First-principles data

crystal & symmetry & case & functional & average electron effective mass [m_0] \\
\hline
monoclinic Ge4N4OS & Cm & uniaxial strain ε = +2% along [010] & r2SCAN meta-GGA & 0.29 \\